First-principles data

r²SCAN run on Ca₂Pd₃PtSn₄ (space group P4̄m2, No. 115) finished: volume per atom = 22.3 Å³ per atom
r2SCAN+U+rVV10 run on KCu2MnCl8 (space group P-1) finished: average electron effective mass = 3.20 m_e